When C4 O1 Zr8 in P4̄m2, no. 115 is calculated with DFT-r2SCAN, the small-sphere absorption in water over the 400–700 nm range is 18 μm²/μm³ and the small-sphere absorption in water over the 700–1350 nm range is 7.0 μm²/μm³.

When Eu2PtSi3 in P6/mmm is calculated with DFT-r2SCAN, the small-sphere absorption in water over the 400–700 nm range is 13 μm²/μm³ and the small-sphere absorption in water over the 700–1350 nm range is 8.9 μm²/μm³.

We ran DFT-r2SCAN on Mo2 Pd1 Rh1 in P4/mmm, no. 123 and found that its small-sphere absorption in water over the 400–700 nm range is 8.2 μm²/μm³ and its small-sphere absorption in water over the 700–1350 nm range is 2.8 μm²/μm³.

We ran DFT-r2SCAN on Ba1 Ga6 Ni4 in P6̄m2, no. 187 and found that its small-sphere absorption in water over the 400–700 nm range is 19 μm²/μm³ and its small-sphere absorption in water over the 700–1350 nm range is 4.1 μm²/μm³.

We ran DFT-r2SCAN on Pt1 Rh3 V12 in Pmmm, no. 47 and found that its small-sphere absorption in water over the 400–700 nm range is 10 μm²/μm³ and its small-sphere absorption in water over the 700–1350 nm range is 2.5 μm²/μm³.

We ran DFT-r2SCAN on TiTaNiPd in P4mm and found that its small-sphere absorption in water over the 400–700 nm range is 12 μm²/μm³ and its small-sphere absorption in water over the 700–1350 nm range is 4.2 μm²/μm³.

When AcNiSbH in P3m1 is calculated with DFT-r2SCAN, the small-sphere absorption in water over the 400–700 nm range is 12 μm²/μm³ and the small-sphere absorption in water over the 700–1350 nm range is 13 μm²/μm³.

When BaSrGa2Si2 in P63/mmc is calculated with DFT-r2SCAN, the small-sphere absorption in water over the 400–700 nm range is 12 μm²/μm³ and the small-sphere absorption in water over the 700–1350 nm range is 9.5 μm²/μm³.

We ran DFT-r2SCAN on C2 Cr4 Ge1 In1 in P6̄m2, no. 187 and found that its small-sphere absorption in water over the 400–700 nm range is 12 μm²/μm³ and its small-sphere absorption in water over the 700–1350 nm range is 4.2 μm²/μm³.

We ran DFT-r2SCAN on Hf3AuC in Pm-3m and found that its small-sphere absorption in water over the 400–700 nm range is 9.6 μm²/μm³ and its small-sphere absorption in water over the 700–1350 nm range is 4.1 μm²/μm³.

When Cd2 Ho1 in P6/mmm, no. 191 is calculated with DFT-r2SCAN, the small-sphere absorption in water over the 400–700 nm range is 22 μm²/μm³ and the small-sphere absorption in water over the 700–1350 nm range is 6.6 μm²/μm³.

When Al1 Co1 Hf1 Ni1 in F4̄3m, no. 216 is calculated with DFT-r2SCAN, the small-sphere absorption in water over the 400–700 nm range is 14 μm²/μm³ and the small-sphere absorption in water over the 700–1350 nm range is 3.7 μm²/μm³.

When La1 Rh8 Sr3 in R3m, no. 160 is calculated with DFT-r2SCAN, the small-sphere absorption in water over the 400–700 nm range is 19 μm²/μm³ and the small-sphere absorption in water over the 700–1350 nm range is 3.3 μm²/μm³.

When La8 Sb1 Si5 in I4̄, no. 82 is calculated with DFT-r2SCAN, the small-sphere absorption in water over the 400–700 nm range is 15 μm²/μm³ and the small-sphere absorption in water over the 700–1350 nm range is 5.8 μm²/μm³.

When Ag3 Cu1 Ti8 in P4/mmm, no. 123 is calculated with DFT-r2SCAN, the small-sphere absorption in water over the 400–700 nm range is 14 μm²/μm³ and the small-sphere absorption in water over the 700–1350 nm range is 3.9 μm²/μm³.

When In3 Mg10 Zn3 in P6̄2m, no. 189 is calculated with DFT-r2SCAN, the small-sphere absorption in water over the 400–700 nm range is 6.7 μm²/μm³ and the small-sphere absorption in water over the 700–1350 nm range is 1.7 μm²/μm³.

When La4 Sn1 in Imma, no. 74 is calculated with DFT-r2SCAN, the small-sphere absorption in water over the 400–700 nm range is 16 μm²/μm³ and the small-sphere absorption in water over the 700–1350 nm range is 4.0 μm²/μm³.

We ran DFT-r2SCAN on C1 P3 S4 Y8 in R3̄m, no. 166 and found that its small-sphere absorption in water over the 400–700 nm range is 11 μm²/μm³ and its small-sphere absorption in water over the 700–1350 nm range is 24 μm²/μm³.

When Bi6 Ca4 Rh7 in Im3̄m, no. 229 is calculated with DFT-r2SCAN, the small-sphere absorption in water over the 400–700 nm range is 22 μm²/μm³ and the small-sphere absorption in water over the 700–1350 nm range is 5.4 μm²/μm³.

When Al1 Ga5 In1 in P4/mmm, no. 123 is calculated with DFT-r2SCAN, the small-sphere absorption in water over the 400–700 nm range is 3.6 μm²/μm³ and the small-sphere absorption in water over the 700–1350 nm range is 1.0 μm²/μm³.

We ran DFT-r2SCAN on Sn2 Y1 Zn2 in Cmcm, no. 63 and found that its small-sphere absorption in water over the 400–700 nm range is 10 μm²/μm³ and its small-sphere absorption in water over the 700–1350 nm range is 3.7 μm²/μm³.

We ran DFT-r2SCAN on Ba4LaBi3O12 in Im-3m and found that its small-sphere absorption in water over the 400–700 nm range is 10 μm²/μm³ and its small-sphere absorption in water over the 700–1350 nm range is 3.7 μm²/μm³.

We ran r2SCAN+rVV10 on La4 S3 Sn1 in I4/mmm, no. 139 and found that its small-sphere absorption in water over the 400–700 nm range is 21 μm²/μm³ and its small-sphere absorption in water over the 700–1350 nm range is 15 μm²/μm³.

When HfTiMo4 in F-43m is calculated with DFT-r2SCAN, the small-sphere absorption in water over the 400–700 nm range is 8.6 μm²/μm³ and the small-sphere absorption in water over the 700–1350 nm range is 2.6 μm²/μm³.